Calculated properties

rev-vdW-DF2 run on reaction Ru(chd)(CO)3* → Ru(CO)3* + chd* on Ru(10-15) precovered with 5.9 O per nm², 1.69 nm² cell, chd: 1,3-cyclohexadiene (remark: this method missed its lab check on clean surfaces' barriers; a ligand is bound by another atom than usual; the layer rearranges into a higher form than its reference, and a lower one may exist; an adsorbed state may be short-lived; the barrier may be far too high, as the path may not begin at the reactant's lowest pose; the search may have missed a lower arrangement of the layer; DFT didn't follow the whole path) finished: forward activation barrier from the adsorbed reactant = 1.50 eV
r²SCAN+rVV10//rev-vdW-DF2 run on the reaction (CH3)2NNH2* → N(CH3)2* + NH2* on Ir(111) precovered with 2.9 PF3 per nm², 1.03 nm² cell (remark: the same calculation in rev-vdW-DF2 missed its lab check on clean surfaces' barriers) finished: forward activation barrier from the adsorbed reactant = 0.34 eV, TS energy shift, covered minus clean surface, gas-referenced = -0.02 eV
RPBE//rev-vdW-DF2 run on reaction Rh(hfac)(CO)2* → Rh(CF3C(O)CC(CF3)O)(CO)2* + H* on Rh(111) precovered with 0.6 hfac per nm², 1.57 nm² cell, hfac: hexafluoroacetylacetonate finished: forward activation barrier from the adsorbed reactant = 1.13 eV, apparent activation energy relative to the gas-phase reactant = 1.18 eV, TS energy shift, covered minus clean surface, gas-referenced = 0.31 eV
r²SCAN+rVV10//rev-vdW-DF2 run on dissociation of adsorbed HCHO into adsorbed HCO and H on N(CH3)2-precovered Mo(110) (4.5 N(CH3)2 per nm²), 1.12 nm² cell (remark: the same calculation in rev-vdW-DF2 missed its lab check on clean surfaces' barriers; the layer rearranges into a higher form than its reference, and a lower one may exist) finished: forward activation barrier from the adsorbed reactant = 0.53 eV, reverse activation barrier from the separately adsorbed products = 1.22 eV, TS energy shift, covered minus clean surface, gas-referenced = 0.64 eV